Simulation summary

Formula	Space group	System	Method	Remark	Result
F1 Li1	Fm-3m	(111) cleavage, fracture surfaces ending in Li and F layers respectively, originally 1.15 Å apart	r²SCAN+rVV10 on r²SCAN geometries	not checked against measurements; a lower structure may be missing; may depend on the slab's thickness	relaxed work of separation (both faces together, in the 1×1 cell) 9.68 J/m²
Ba1 O3 Ti1	P4mm	(110) cleavage, tetragonal perovskite structure, cleavage splitting one atomic plane between the two surfaces, O outermost on each	PBEsol on rescaled r²SCAN geometries	not checked against measurements; in r2SCAN the structure is unstable, or nearly so, even before it's strained; may depend on the slab's thickness	relaxed work of separation (both faces together, in the 1×1 cell) 2.33 J/m²
Cu	Fm-3m	(100) cleavage with Li replacing Cu atoms at the fracture plane, 3.92 Li atoms/nm² (1 per 4 primitive surface cells), charge-neutral supercell, cleaved between atomic layers 1.79 Å apart	r²SCAN+rVV10 on r²SCAN geometries	not checked against measurements	relaxed work of separation (both faces together) 3.61 J/m²
N1 Ta1	P-6m2	(10-10) cleavage, WC prototype, cleavage through the 1.70 Å interlayer gap, complementary N and Ta terminations	r²SCAN+rVV10 on r²SCAN geometries	not checked against measurements; the clean faces are a reconstruction, which may need heat to form	relaxed work of separation (both faces together, in the 1×1 cell) 4.96 J/m²
Hf1 Si2	Cmcm	(110) cleavage, C49 (axes c < a < b), 0.70 Å gap between the separated planes, Si outermost on each side	r2SCAN meta-GGA	not checked against measurements; r2SCAN probably overstates the clean faces' magnetism; may depend on the slab's thickness; the slab may have begun to change phase, so it may depend on the thickness	relaxed work of separation (both faces together, in the 1×1 cell) 3.77 J/m²
Cu3 Pd1	Pm-3m	(111) cleavage, L1₂ structure, mixed Cu and Pd termination on both sides, cut across a 2.12 Å interlayer gap	RPBE on rescaled r²SCAN geometries	not checked against measurements	relaxed work of separation (both faces together, in the 1×1 cell) 2.15 J/m²; rigid work of separation (both faces together, unrelaxed) 2.17 J/m²; peak traction (in rigid separation, estimated at r2SCAN's peak opening) 17.5 GPa
In1 P1	F-43m	(111) cleavage, fracture surfaces ending in In and P layers respectively, originally 2.56 Å apart	r2SCAN meta-GGA	not checked against measurements; may depend on the slab's thickness	relaxed work of separation (both faces together, in the 1×1 cell) 2.59 J/m²; rigid work of separation (both faces together, unrelaxed) 2.62 J/m²; rigid work of separation per broken bond 2.47 eV
HfB2	P6/mmm	cleavage on the (0001) plane, AlB2-type structure, cut between atomic planes 1.74 Å apart, with B outermost on one side and Hf on the other	RPBE on rescaled r²SCAN geometries	not checked against measurements; may be of another magnetic state	relaxed work of separation (both faces together, in the 1×1 cell) 7.29 J/m²; rigid work of separation (both faces together, unrelaxed) 7.46 J/m²; peak traction (in rigid separation, estimated at r2SCAN's peak opening) 47.0 GPa
Ir	Fm-3m	(111) cleavage with Ni replacing Ir atoms at the fracture plane, 3.91 Ni atoms/nm² (1 per 4 primitive surface cells), charge-neutral supercell, cleaved between atomic layers 2.22 Å apart	PBEsol on rescaled r²SCAN geometries	not checked against measurements; may be of another magnetic state	relaxed work of separation (both faces together) 5.30 J/m²
Si	P63/mmc	(10-10) cleavage, hex-diamond structure, cleavage through the 2.21 Å gap between atomic planes	HSE06 on r²SCAN geometries	not checked against measurements	relaxed work of separation (both faces together, in the 1×1 cell) 2.69 J/m²
Cu3Sn	Pmmn	cleavage on the (011) plane, D0a structure, axes b < c < a, cut between atomic planes 0.61 Å apart, with Cu outermost on both sides	PBEsol on rescaled r²SCAN geometries	not checked against measurements	relaxed work of separation (both faces together, in the 1×1 cell) 2.55 J/m²; rigid work of separation (both faces together, unrelaxed) 2.95 J/m²; peak traction (in rigid separation, estimated at r2SCAN's peak opening) 18.0 GPa
Mo	Im-3m	(210) cleavage, cut across the 0.70 Å interlayer gap	r2SCAN meta-GGA	not checked against measurements; r2SCAN probably overstates the clean faces' magnetism	relaxed work of separation (both faces together, in the 1×1 cell) 6.72 J/m²; rigid work of separation (both faces together, unrelaxed) 7.26 J/m²; peak traction (in rigid separation) 41.3 GPa; opening at the peak traction 0.6 Å; rigid work of separation per broken bond 0.72 eV
B1 P1	F-43m	(100) cleavage, fracture surfaces ending in P and B layers respectively, originally 1.13 Å apart	HSE06 on r²SCAN geometries	not checked against measurements; may depend on the slab's thickness	relaxed work of separation (both faces together, in the 1×1 cell) 7.94 J/m²
C1 W1	P-6m2	(01-12) cleavage, WC prototype, cleavage through the 0.41 Å interlayer gap, complementary C and W terminations	RPBE on rescaled r²SCAN geometries	not checked against measurements; may be of another magnetic state	relaxed work of separation (both faces together, in the 1×1 cell) 7.47 J/m²; rigid work of separation (both faces together, unrelaxed) 9.47 J/m²; peak traction (in rigid separation, estimated at r2SCAN's peak opening) 75.8 GPa
MoTe2	P63/mmc	cleavage on the (0001) plane, 2H polytype, cut between atomic planes 3.52 Å apart, with Te outermost on both sides	optB88-vdW on rescaled r²SCAN+rVV10 geometries	not checked against measurements	relaxed work of separation (both faces together, in the 1×1 cell) 0.362 J/m²; rigid work of separation (both faces together, unrelaxed) 0.362 J/m²; peak traction (in rigid separation, estimated at r2SCAN+rVV10's peak opening) 1.42 GPa